Calculations on B2 rhodium aluminide [Pm$\bar{3}$m, #221] (at 7.5 GPa) with r2SCAN meta-GGA yield a density of states within about 0.2 eV of the Fermi level of 0.234 states/eV per atom and a mean Fermi velocity of 6.296 10⁵ m/s.
With DFT (PBEsol), we obtain for PtIrGeSi [P2$_1$/m, #11] (-4.5% uniaxial strain along [010], other dimensions held) a density of states within about 0.2 eV of the Fermi level of 0.183 states/eV per atom, an energy relative to the unstrained cell of 29.30 meV/atom and a uniaxial stress, positive in tension of -13.90 GPa.